crystal	space group	case	method	remark	result
tetragonal LaZnZr2	P4/mmm	-	HSE06 hybrid DFT	-	computed band gap 0.00 eV
tetragonal CuNiZn2	P4/mmm	-	GGA-PBEsol	-	resistivity times mean free path, ρλ (in the basal plane) 7.329 10⁻¹⁶ Ω m²; resistivity times mean free path, ρλ (along c) 6.772 10⁻¹⁶ Ω m²
pyrite N2Pt	-	+2.4% (001) biaxial strain	r2SCAN meta-GGA	-	energy relative to the unstrained cell 25.62 meV/atom; mean in-plane stress, positive in tension 17.11 GPa
triclinic F3GaK	P-1	-	r2SCAN meta-GGA	doubtful	hole mass (harmonic mean over directions) 4.515 m_e
orthorhombic AlAs4BIn2	Amm2	-	r2SCAN meta-GGA	-	volume 23.0 Å³/atom
rock-salt LaO	Fm-3m	+3% (001) biaxial strain	TM	-	volume 17.7 Å³/atom
orthorhombic CN2Ta3	Ima2	-	DFT-LDA	doubtful: it includes the strain energy of another functional's geometry	formation energy -1.32 eV/atom
orthorhombic AlAs3Ga3Sb	Pmm2	-	GFN1-xTB (tight binding)	-	volume 24.5 Å³/atom